Calculated properties

formula; system; method; remark; result
bare monoclinic ZrO2(-111); ordered monolayer of the carboxylic acid C3H6O2 (R-COOH → RCOO* + H*, R = ethyl, H* on a surface anion); rev-vdW-DF2; "not checked against measurements; a small difference, which magnifies errors"; differential reaction energy per molecule from 2.25 to 4.51 molecules/nm² (negative = favorable) -1.5 eV
Pca2₁ ZrO₂ with 6.25% Ga on cation sites, compensated by vacancies on 1.56% of O sites; single-domain (111) epitaxial film at +1% in-plane biaxial strain, single Zr₃₀Ga₂O₆₃ SQS, 1 ∥ long axis, 3 ∥ polarization defined relative to the fluorite phase; r²SCAN+rVV10; not checked against measurements; "second-order elastic constant C44 70 GPa; second-order elastic constant C55 56 GPa; second-order elastic constant C66 94 GPa"
hydroxylated (0001) slab of hexagonal La₂O₃ bearing 10.0 OH per square nanometer of surface; reaction O-H* + HfCl4 → O-HfCl3* + HCl (first ligand exchange), A = 1.20 nm² per surface cell; HSE06-D3(BJ)//r²SCAN+rVV10; "not checked against measurements; other bonds change too"; "adsorption energy prior to reaction, negative for binding -4.27 eV; energy of the separated products relative to the separated reactants -2.46 eV; reaction energy ΔE, separated reactants → adsorbed products (before desorption) -3.25 eV; ΔE_des of the gaseous product 0.79 eV"
bulk Si (Fd-3m) containing Tl_Si defects at a site fraction of 1.56% (7.7×10²⁰ cm⁻³); neutral dopants in a periodic supercell, undoped r2SCAN lattice parameters, without SOC; LAK on r²SCAN geometries; not checked against measurements; "retained spectral weight (unfolded band, Fermi surface) 60 %; contribution of thallium orbitals to the band on the Fermi surface (FS) 14 %; Fermi-surface band character from the original atom on the dopant site, before substitution 1.6 %"
elemental silicon (Si); Ga substitutional adjacent to a B substitutional, charge -1, spin 1/2, about C3v symmetry, nucleus: B with 3 Si at 2.05 Å and 1 Ga at 2.32 Å, part of the defect and with the most spin; PBEsol on HSE06 geometries; probably depends on the cell's size; "¹¹B Fermi contact term A_iso 9.87 MHz; ¹¹B anisotropic hyperfine constant b (A∥ = a + 2b) 7.60 MHz; e²qQ/h for ¹¹B 0.78 MHz; spin density integrated over the atom's Voronoi cell 0.127 electrons"
elementary step Mo(NH₃)Br* → Mo(NH₂)Br* + H* on β-Mo₂N(001) (Mo/N termination); -; RPBE//rev-vdW-DF2; -; barrier height from the adsorbed reactant to the transition state 0.93 eV
Ir(acac)(CO)2 adsorbed on Al/Ir-terminated IrAl(110); acac: acetylacetonate; rev-vdW-DF2; -; "shortest Ir–Al bond length between adsorbate and surface 2.45 Å; nearest-neighbor distance from adsorbate Ir to surface Ir 2.77 Å; shortest C–Ir bond length between adsorbate and surface 1.98 Å; d_max(C-C) within the adsorbate 1.50 Å; intramolecular Ir–O bond length of the adsorbed species 2.04 Å; max. C-O bond length (adsorbate) 1.29 Å"
initially bare Al(110), after adsorbing 6.7 Br per nm²; 0.90 nm² cell; r²SCAN+rVV10; this method missed its lab check on level shifts; "E_vac − EF 5.01 eV; modification-induced work function change, ΔΦ 0.83 eV"